pristine molybdenum (110) substrate, C atom (in C5MoO5; bonded to O and Mo, and to 3 Mo of the surface; one of 3 alike) of the adsorbed product of the step Mo(CO)6 → Mo(CO)5* + CO*, adsorbed at a surface density of 0.89 × 10¹⁴ per cm² by r2SCAN ΔSCF on r2SCAN+rVV10 geometries (remark: its lab check passed, but had no case like this; the product may have lower forms) => C 1s core-electron binding energy (CEBE) from EF on a scale anchored to one measured line 284.57 eV
amorphous SiO2 bearing 4.1 OH groups per square nanometer, C atom (in a molecule with no bond to the surface; bonded to H, N and C; one of 2 alike) of intact adsorbed pyrrole, adsorbed at a surface density of 0.69 × 10¹⁴ per cm² by r2SCAN ΔSCF on r2SCAN+rVV10 geometries (remark: its lab check passed, but had no case like this; one small patch, and a learned potential made the glass; the surface is metastable, as it has a lower form) => C 1s binding energy (referenced to the vacuum level of the adsorbate-free surface, calibrated to one measured line) 290.84 eV
(2×2)-O_fcc/Ir(111) at θ_O = 0.25, C atom (bonded to 3 H and C; 3.7 Å above the adsorbate-free surface's top heavy atom) of intact adsorbed Ru(EtCp)2, adsorbed at a surface density of 0.98 × 10¹⁴ per cm² by PBEsol ΔSCF on r2SCAN+rVV10 geometries (remark: its lab check passed, but had no case like this; partly dissociated, with a bond stretched by over 18%; the hole is probably overscreened in this small cell) => C 1s core-electron binding energy (CEBE) from EF on a scale anchored to one measured line 285.33 eV
Si(100)-(2×1), with one H on each dimer atom, C atom (in C5H3F6O2; bonded to H and 2 C) of reacted hexafluoroacetylacetone (enol) (turned into C5H3F6O2 (with H from the slab, on Si)), coverage 0.85 per nm² by PBEsol ΔSCF on r2SCAN+rVV10 geometries (remark: its lab check passed, but had no case like this; other products may be lower) => C 1s binding energy (referenced to the vacuum level of the adsorbate-free surface, calibrated to one measured line) 289.47 eV